InGaZnO$_4$ (amorphous), O atom (neighbours Ga at 1.85 Å (which has 4 O), Zn at 2.10 Å (4 O), Zn at 2.14 Å (5 O), In at 2.22 Å (4 O); 2.32 Å from the defect) at an O vacancy (charge 0; the missing O was bonded to 2 In, 1 Ga and 1 Zn; nearest metals In at 2.0 Å, In at 2.1 Å, Ga at 2.4 Å, Zn at 2.4 Å and In at 3.2 Å) by HSE06 on r²SCAN geometries (remark: such values missed their lab check; a learned potential made the glass) -> ¹⁷O QCC (C_Q) -3.16 MHz, EFG asymmetry parameter η 0.44